First-principles data

* tetragonal Cs₂TeCl₄I₂ (I4/m, No. 87): vdW-DF3-opt1 (remark: without LO-TO splitting) highest Γ-point phonon frequency 256 cm⁻¹